formula & system & functional & remark & log10(R_W(110)/R_Si3N4) for uptake at 150 °C & log10(R_W(110)/R_Si3N4) for uptake at 250 °C & log10(R_W(110)/R_Si3N4) for uptake at 350 °C \\
\hline
pristine W(110) compared with an amorphous Si3N4 surface carrying 4.3 NH2 and 4.3 NH groups per nm² & initial uptake of tetrakis(tert-butoxo)hafnium after the inhibitor butanal (100 Pa; a full layer wherever it stays), precursor at 10 Pa & transition-state theory on rev-vdW-DF2//r²SCAN+rVV10 (no better than guessing on published processes) & this method missed its lab check on sticking probabilities; first steps on ideal surfaces, not a film's selectivity; one patch of a glass that a learned potential made; the slab has a lower form; this approach missed its lab check on selectivity; uptake on W(110) may be too high & -30.6 & -24.9 & -20.9 \\